- ordered Cd0.5Hg0.5S in Cm: rev-vdW-DF2 E_mix (ref. CdS and HgS, both P63mc) 3.330 meV per atom